Calculated properties

Compound & Case & Functional & Remark & Result \\
\hline
OH-terminated amorphous SiO$_2$ (4.1 OH nm⁻²) & Cl atom (in ClP; bonded to P) of the adsorbed product of the step O-H* + O-PCl2* → (O)2PCl* + HCl (earlier: PCl3 binds at O-H and loses Cl as HCl), 0.69 nm⁻² coverage & PBEsol ΔSCF on r²SCAN+rVV10 geometries & not checked against measurements; one small patch, and a learned potential made the glass; the surface is metastable, as it has a lower form; the product may have lower forms & Cl 2p3/2 XPS chemical shift referenced to the Cl atom bonded to P in the free PCl$_3$ molecule -1.05 eV \\
unpassivated silicon (100) in the p(2×2) tilted-dimer structure & Cl atom (in Cl4Ta; bonded to Ta; one of 3 alike) of reacted TaCl5 (split into Cl4Ta (on Si) and Cl (on Si)), 0.85 nm⁻² coverage & r²SCAN ΔSCF on r²SCAN+rVV10 geometries & not checked against measurements; other products may be lower; less sure, as electrons probably drifted into a level that the hole pulls down & Cl 2p3/2 core-electron binding-energy shift relative to molecular TaCl$_5$ in the gas phase, Cl bound to Ta, mean over 5 atoms -1.83 eV; final-state relaxation contribution to the Cl 2p3/2 core-level binding-energy shift vs. gaseous TaCl$_5$ (Cl bonded to Ta, mean over 5 such atoms) -1.97 eV \\
Ru(0001) (clean surface) & Cl atom (bonded to 3 Ru of the surface) of the adsorbed product of the step TaCl5 → TaCl4* + Cl*, 0.99 nm⁻² coverage & PBEsol ΔSCF on r²SCAN+rVV10 geometries & not checked against measurements; the product may have lower forms & ΔE$_B$(Cl 2p3/2) + Φ(adsorbate-free surface), relative to the average over 5 Cl bonded to Ta in gaseous TaCl$_5$ -1.82 eV \\
Ta(110) (clean surface) & Cl atom (in ClH2Si; bonded to Si) of the adsorbed product of the step SiH2Cl2 → SiH2Cl* + Cl*, 0.81 nm⁻² coverage & PBEsol ΔSCF on r²SCAN+rVV10 geometries & not checked against measurements; the product may have lower forms & Cl 2p3/2 binding energy shift relative to Cl bonded to Si in gas-phase SiH$_2$Cl$_2$ (work function of the adsorbate-free surface added) -2.42 eV \\
hydroxyl-covered monoclinic HfO$_2$(001) with a bridging OH density of 7.6 × 10¹⁴ cm⁻² & Cl atom (in Cl2Hf; bonded to Hf, and to Hf of the surface; accepting an H bond from O) of the adsorbed product of the step O-H* + O-HfCl3* → (O)2HfCl2* + HCl (earlier: HfCl4 binds at O-H and loses Cl as HCl), 0.95 nm⁻² coverage & r²SCAN ΔSCF on r²SCAN+rVV10 geometries & not checked against measurements; the product may have lower forms & Cl 2p3/2 XPS chemical shift referenced to the Cl atom bonded to Hf in the free HfCl$_4$ molecule -2.05 eV; Cl 2p3/2 CLS in the initial-state approximation, relative to Cl bonded to Hf in isolated HfCl$_4$ molecules -0.86 eV; final-state term of ΔBE(Cl 2p3/2) vs. gas-phase HfCl$_4$ (reference Cl bonded to Hf) -1.19 eV \\
Ir(111) surface with a 1/4 ML (2×2) oxygen overlayer in fcc hollow sites & Cl atom (in Cl4Nb; bonded to Nb, and to Ir of the surface; Cl-Nb 2.82 Å, Cl-surface Ir 2.41 Å) of reacted NbCl5 (split into Cl4Nb (on Ir and O) and Cl (on Ir)), 0.98 nm⁻² coverage & r²SCAN ΔSCF on r²SCAN+rVV10 geometries & not checked against measurements; other products may be lower & ΔE$_B$(Cl 2p3/2) + Φ(adsorbate-free surface), relative to the average over 5 Cl bonded to Nb in gaseous NbCl$_5$ -2.68 eV; initial-state part of the Cl 2p3/2 shift (relative to Cl bonded to Nb in gaseous NbCl5, a mean over 5 such atoms, after adding the adsorbate-free surface's work function) -0.08 eV; final-state (screening) part of the Cl 2p3/2 shift (relative to Cl bonded to Nb in gaseous NbCl5, a mean over 5 such atoms, after adding the adsorbate-free surface's work function) -2.60 eV \\
bare m-ZrO$_2$($\bar{1}$11) surface & Cl atom (bonded to B) of intact adsorbed BCl3, 0.75 nm⁻² coverage & r²SCAN ΔSCF on r²SCAN+rVV10 geometries & not checked against measurements & Cl 2p3/2 XPS chemical shift referenced to the Cl atom bonded to B in the free BCl$_3$ molecule -2.81 eV; Cl 2p3/2 CLS in the initial-state approximation, relative to Cl bonded to B in isolated BCl$_3$ molecules -1.58 eV; final-state term of ΔBE(Cl 2p3/2) vs. gas-phase BCl$_3$ (reference Cl bonded to B) -1.23 eV \\
gaseous aluminium trichloride (AlCl3) & Cl atom (bonded to Al; one of 3 alike), isolated molecule & CCSD(T) with a fixed core hole on r²SCAN+rVV10 geometries & its lab check passed, but lacked some of these elements & Cl 2p3/2 XPS chemical shift referenced to the Cl atom bonded to H in the free HCl molecule -0.90 eV \\
bare Si0.5Ge0.5(100), with buckled dimers (p(2×2)) & Cl atom (bonded to Zr, and to Si of the surface; one of 2 alike) of intact adsorbed ZrCl4, coverage 0.82 per nm² & r²SCAN ΔSCF on r²SCAN+rVV10 geometries & not checked against measurements; one random arrangement of the alloy & Cl 2p3/2 XPS chemical shift referenced to the Cl atom bonded to Zr in the free ZrCl$_4$ molecule -1.36 eV; Cl 2p3/2 CLS in the initial-state approximation, relative to Cl bonded to Zr in isolated ZrCl$_4$ molecules 0.77 eV; final-state term of ΔBE(Cl 2p3/2) vs. gas-phase ZrCl$_4$ (reference Cl bonded to Zr) -2.13 eV \\
hydroxylated α-Al2O3(0001), with 15.3 bridging OH per nm² & Cl atom (in Cl2Hf; bonded to Hf; one of 2 alike) of the adsorbed product of the step O-H* + O-HfCl3* → (O)2HfCl2* + HCl (earlier: HfCl4 binds at O-H and loses Cl as HCl), coverage 0.73 per nm² & PBEsol ΔSCF on r²SCAN+rVV10 geometries & not checked against measurements; the product may have lower forms & Cl 2p3/2 XPS chemical shift referenced to the Cl atom bonded to Hf in the free HfCl$_4$ molecule -3.44 eV \\
Mo(110) surface with a 1/2 ML (2×1) oxygen overlayer in threefold sites & Cl atom (bonded to Mo; one of 3 alike) of intact adsorbed MoOCl4, 0.89 nm⁻² coverage & r²SCAN ΔSCF on r²SCAN+rVV10 geometries & not checked against measurements; partly dissociated, with a bond stretched by over 18%; at best metastable, as a reacted form is lower & Cl 2p3/2 binding energy shift relative to Cl bonded to Mo in gas-phase MoOCl$_4$ (work function of the adsorbate-free surface added) -3.18 eV; Cl 2p3/2 BE shift, initial-state part (adsorbate-free surface WF added, reference: Cl bonded to Mo in gas-phase MoOCl$_4$) -1.06 eV; Cl 2p3/2 BE shift due to final-state effects, referenced to Cl bound to Mo in MoOCl$_4$ vapor (WF of the adsorbate-free surface added to the BE) -2.12 eV \\
bare GaAs (110) substrate & Cl atom (bonded to Cl, and to Ga of the surface) of intact adsorbed Cl2, 0.74 nm⁻² coverage & PBEsol ΔSCF on r²SCAN+rVV10 geometries & not checked against measurements; at best metastable, as a reacted form is lower; less sure, as electrons probably drifted into a level that the hole pulls down & chemical shift ΔE$_b$ of the chlorine 2p3/2 binding energy relative to chlorine bonded to chlorine in Cl$_2$ vapour -4.08 eV \\
bare W(110) & Cl atom (bonded to Ta, and to 2 W of the surface; one of 2 alike) of intact adsorbed TaCl5, coverage 0.88 per nm² & r²SCAN ΔSCF on r²SCAN+rVV10 geometries & not checked against measurements; partly dissociated, with a bond stretched by over 18%; at best metastable, as a reacted form is lower & ΔE$_B$(Cl 2p3/2) + Φ(adsorbate-free surface), relative to the average over 5 Cl bonded to Ta in gaseous TaCl$_5$ -1.93 eV; initial-state part of the Cl 2p3/2 shift (relative to Cl bonded to Ta in gaseous TaCl5, a mean over 5 such atoms, after adding the adsorbate-free surface's work function) 0.61 eV; final-state (screening) part of the Cl 2p3/2 shift (relative to Cl bonded to Ta in gaseous TaCl5, a mean over 5 such atoms, after adding the adsorbate-free surface's work function) -2.54 eV \\
unpassivated germanium (100) in the p(2×2) tilted-dimer structure & Cl atom (bonded to B; one of 2 alike) of intact adsorbed BCl3, 0.78 nm⁻² coverage & r²SCAN ΔSCF on r²SCAN+rVV10 geometries & not checked against measurements; partly dissociated, with a bond stretched by over 18%; at best metastable, as a reacted form is lower & Cl 2p3/2 XPS chemical shift referenced to the Cl atom bonded to B in the free BCl$_3$ molecule -2.99 eV; Cl 2p3/2 CLS in the initial-state approximation, relative to Cl bonded to B in isolated BCl$_3$ molecules -1.10 eV; final-state term of ΔBE(Cl 2p3/2) vs. gas-phase BCl$_3$ (reference Cl bonded to B) -1.89 eV \\
clean (11$\bar{2}$0) surface of the 4H polytype of SiC & Cl atom (in Cl3Si; bonded to Si, and to Si of the surface) of reacted SiCl4 (split into Cl3Si (on C and Si) and Cl (on Si)), 0.93 nm⁻² coverage & PBEsol ΔSCF on r²SCAN+rVV10 geometries & not checked against measurements; other products may be lower & Cl 2p3/2 XPS chemical shift referenced to the Cl atom bonded to Si in the free SiCl$_4$ molecule -0.67 eV \\
Co(0001) (clean surface) & Cl atom (bonded to 3 Co of the surface; one of 2 alike) of reacted SOCl2 (split into S (on Co), O (on Co) and 2 × Cl (on Co)), 1.19 nm⁻² coverage & r²SCAN ΔSCF on r²SCAN+rVV10 geometries & not checked against measurements; other products may be lower & Cl 2p3/2 binding energy shift relative to Cl bonded to S in gas-phase SOCl$_2$ (work function of the adsorbate-free surface added) -2.81 eV; Cl 2p3/2 BE shift, initial-state part (adsorbate-free surface WF added, reference: Cl bonded to S in gas-phase SOCl$_2$) -0.02 eV; Cl 2p3/2 BE shift due to final-state effects, referenced to Cl bound to S in SOCl$_2$ vapor (WF of the adsorbate-free surface added to the BE) -2.79 eV \\
F-covered AlN(0001) (3 F per 4 topmost Al) & Cl atom (in ClH2Si; bonded to Si, and to Al of the surface) of reacted SiH2Cl2 (split into ClH2Si (on Al and F) and Cl (on Al)), 1.00 nm⁻² coverage & r²SCAN ΔSCF on r²SCAN+rVV10 geometries & not checked against measurements; the slab has an unscreened polarization field; other products may be lower & Cl 2p3/2 XPS chemical shift referenced to the Cl atom bonded to Si in the free SiH$_2$Cl$_2$ molecule 0.66 eV; Cl 2p3/2 CLS in the initial-state approximation, relative to Cl bonded to Si in isolated SiH$_2$Cl$_2$ molecules 2.05 eV; final-state term of ΔBE(Cl 2p3/2) vs. gas-phase SiH$_2$Cl$_2$ (reference Cl bonded to Si) -1.39 eV \\
bare In$_{0.5}$Ga$_{0.5}$As (110) substrate & Cl atom (bonded to In of the surface) of reacted HCl (split into Cl (on In) and H (on As)), 0.69 nm⁻² coverage & HSE06 ΔSCF on r²SCAN+rVV10 geometries & not checked against measurements; the alloy is an ordered stand-in; other products may be lower & Cl 2p3/2 XPS chemical shift referenced to the Cl atom bonded to H in the free HCl molecule -5.09 eV \\
bare GaN(10-10) & Cl atom (in CH3AlCl; bonded to Al, and to Ga of the surface) of reacted AlMe2Cl (split into CH3AlCl (on Ga and N) and CH3 (on Ga)), coverage 1.01 per nm² & PBEsol ΔSCF on r²SCAN+rVV10 geometries & not checked against measurements; other products may be lower & Cl 2p3/2 chemical shift referenced to Cl bonded to Al in gas-phase DMAC (dimethylaluminum chloride) -0.90 eV \\
fluorinated wurtzite ZnO(0001), with 5.6 bridging F per nm² & Cl atom (bonded to 3 Zn of the surface) of reacted SiMe3Cl (split into C3H9FSi (with F from the slab, with no bond to the surface) and Cl (on Zn)), 0.92 nm⁻² coverage & PBEsol ΔSCF on r²SCAN+rVV10 geometries & not checked against measurements; the slab has an unscreened polarization field; other products may be lower & core-level shift (CLS) of Cl 2p3/2 with respect to Cl bound to Si in the free chlorotrimethylsilane molecule -1.00 eV \\
clean (001) face of TiSi$_2$ in the C54 structure & Cl atom (bonded to W) of intact adsorbed WCl5, 0.64 nm⁻² coverage & RPBE ΔSCF on r²SCAN+rVV10 geometries & not checked against measurements; the thin slab distorts; the surface is metastable, as it has a lower form; at best metastable, as a reacted form is lower; a charge-transfer final state, so the main line may lie higher & Cl 2p3/2 binding energy shift relative to Cl bonded to H in gas-phase HCl (work function of the adsorbate-free surface added) -6.25 eV \\
Al(111) (clean surface) & Cl atom (bonded to Al of the surface) of the adsorbed product of the step WCl5 → WCl4* + Cl*, 0.91 nm⁻² coverage & RPBE ΔSCF on r²SCAN+rVV10 geometries & not checked against measurements; the product may have lower forms & Cl 2p3/2 binding energy shift relative to Cl bonded to H in gas-phase HCl (work function of the adsorbate-free surface added) -5.37 eV \\
Rh(111) (clean surface) & Cl atom (bonded to W, and to 2 Rh of the surface; one of 2 alike) of intact adsorbed WCl5, 1.01 nm⁻² coverage & RPBE ΔSCF on r²SCAN+rVV10 geometries & not checked against measurements; includes a rearrangement of the slab; may be in another magnetic state; at best metastable, as a reacted form is lower & Cl 2p3/2 binding energy shift relative to Cl bonded to H in gas-phase HCl (work function of the adsorbate-free surface added) -3.72 eV \\
hydroxylated hexagonal La2O3(0001), with 10.0 OH per nm² & Cl atom (in AlCl2; bonded to Al; accepting an H bond from O; one of 2 alike) of the adsorbed product of the step O-H* + AlCl3 → O-AlCl2* + HCl, coverage 0.83 per nm² & PBEsol ΔSCF on r²SCAN+rVV10 geometries & not checked against measurements; one of several forms of this termination; the surface is metastable, as it has a lower form; the product may have lower forms; a little less sure, as it converged slowly & Cl 2p3/2 XPS chemical shift referenced to the Cl atom bonded to Al in the free AlCl$_3$ molecule -3.43 eV \\